Ga5BAs6 in Pm, #6 was studied in r²SCAN (remark: doubtful: two programs disagree under PBEsol), where its crystal density equals 5.296 g/cc.
Within r²SCAN, TiAlBr2Cl4 in P-1 is found to have a crystal density of 3.376 g/cc, a nearest-neighbor distance averaged over all atoms of 2.399 angstrom, an a-axis length of 6.050 angstrom, a lattice constant b of 6.241 angstrom, a unit-cell parameter c of 6.609 angstrom and an average distance between Br and its 2 nearest neighbours of 2.531 angstrom.